Calculated properties

Q: What does r2SCAN give for Ge_Te in wurtzite CdTe (space group P6₃mc, hexagonal) (25% Ge)?
A: The calculated gap between filled and empty levels is 0.000 eV.

Task: estimate the r2SCAN result for a neutral H vacancy (site 1 of 4) in AgC2N2H4S (space group P-1) (60-atom cell).
Answer: calculated widest gap near the Fermi level 2.299 eV and calculated gap between filled and empty levels 1.065 eV

Q: What does r2SCAN+SOC give for Ru_Pd in kotulskite (PdTe) (1 in 16)?
A: The density of states within about 0.4 eV of the Fermi level is 0.542 states/eV per atom.

Q: What does r2SCAN give for Te substituting for Sb (site 1 of 2) in In3GaSb4 (space group C2) (1 in 12)?
A: The lattice constant a is 18.19 Å, the lattice constant b is 3.246 Å, the lattice constant c is 8.123 Å, the mean distance from the doped site to its 6 nearest neighbours is 3.171 Å and the change in volume per atom is 1.138 %.

Q: What does LDA give for a sheet of tetragonal AsSiTe₂Ti₂ (space group P4̄m2, tetragonal) (1 layer)?
A: The density of states within about 0.2 eV of the Fermi level is 0.351 states/eV per atom.

Q: What does vdW-DF-cx give for monoclinic CuLaSrTe₃(010) (space group P2₁/m, monoclinic) (8.7 Å film)?
A: The electron affinity is 3.4 eV.

Task: estimate the WC result for a (110) film of InSb (about 8 Å thick).
Answer: work function 4.7 eV

Task: estimate the HSE06 result for orthorhombic Al₅BaNiPt(100) (space group Imm2, orthorhombic) (4.1 Å film).
Answer: density of states within about 0.2 eV of the Fermi level 0.411 states/eV per atom